First-principles data

[PET-OMAD-S (machine-learned potential)] BaSr2In3Sn3H3 (R3, rhombohedral): formation energy from the elements = -0.45 eV per atom
[r2SCAN] IrPt4Ni7 (P-3m1, trigonal), Co dopant on a Ni site (CoNi) (site 1 of 4), with 14.3% cobalt: DOS near EF (about ±0.4 eV) = 1.014 states/eV per atom, spin polarization ratio near the Fermi energy = -53.63 %, net μ_spin per cell = 7.844 Bohr magnetons, max. atomic spin moment ms = 2.045 Bohr magnetons
[r²SCAN-L] ZrTi2TaN4 (P2/m, monoclinic), Sn dopant on a Zr site (SnZr), sublattice concentration 1/4: DOS near EF (about ±0.4 eV) = 0.433 states/eV per atom
[MS1] Hf2Se, (0001)-cut slab, with a thickness of about 12 Å: WF = 4.11 eV
[HSE06] BeZnGe2As4 (C2): theoretical bandgap energy = 1.40 eV
[r2SCAN] Hf2Au3Cu (110) (P4mm, tetragonal), 9.8-Å-thick slab (remark: doubtful): DOS near EF (about ±0.2 eV) = 0.304 states/eV per atom
[PET-OMat-S+D3(BJ) (machine-learned potential)] RbKAuAs (Ama2, orthorhombic): V/N = 30.3 A^3/atom
[MS1] chalcopyrite AgGaSe2 (I-42d): theoretical widest gap in the density of states around EF = 0.579 eV, theoretical energy separation between the highest filled and lowest empty states = 0.579 eV; vs measured: band gap = 1.8 eV (chalcopyrite, 298 K, direct)
[PBEsol] TaNbWMo (F-43m, cubic), neutral Mo-site vacancy (VMo), pure-element reservoirs, 32-atom supercell: formation enthalpy = 3.35 eV
[r2SCAN] SnSi2Ge3 (Cmc21), (010) surface, 10.5 Å film, hydrogen-capped: surface energy γ relative to the bulk crystal and gas-phase H2 = 0.194 J/m²
[PET-MAD-S 1.6 (machine-learned potential)] HgZn3SSe3 (Cm, monoclinic): bulk elastic modulus = 60 GPa
[r2SCAN] FrCrSe2 (R3m), (11-20) surface, 3.9 Å film: surface energy σ = 0.18 J/m²